DFT results

crystal  system  theory  remark  principal HFCC A(⁷⁵As), smallest in magnitude [MHz]  ⁷⁵As principal hyperfine coupling constant of intermediate magnitude [MHz]  ⁷⁵As principal hyperfine coupling constant of largest magnitude [MHz]
GaAs  Pt incorporated on the Ga sublattice (PtGa), charge +1, spin 1, about Cs symmetry, nucleus: As with 4 Ga at 2.45 to 2.46 Å, 6.16 Å from the atom with the most spin, mean of 2 alike  HSE06  the ground state is unsure; sensitive to the k-mesh; the isotropic part lacks core polarization; in a test radical the isotropic part was over 25% off the all-electron value  14.7  15.0  29.0